Calculated properties

According to PBEsol, a H(O) center (site 1 of 2) in paramontroseite VO2 (space group Pnma) (1/16 substitution) has a density of states within about 0.4 eV of the Fermi level of 0.531 states/eV per atom, a spin polarisation near the Fermi level of 84.93 %, a net spin moment of the cell of 9 μB and a largest spin moment on one atom of 0.973 μB.

According to PET-MAD-S 1.6 (machine-learned potential), a V(Pt)^0 center (site 1 of 5) in Pt5Pd7 (space group Cm) (Pd-rich case, periodic cell with 36 atoms) has a defect formation energy of 0.9 eV.

At the r2SCAN+D3(BJ) level, a free-standing 2D crystal of HfPtSe3Te (space group Cm) (1-layer-thick film) shows a mean distance to the nearest neighbour of 2.573 Å, a height between the outermost atoms of 3.395 Å, a lattice constant a of 3.764 Å and a lattice constant b of 6.264 Å.

According to PBEsol, Pb7Se6Te (space group C2/m) has an elastic Debye temperature of 201.2 K.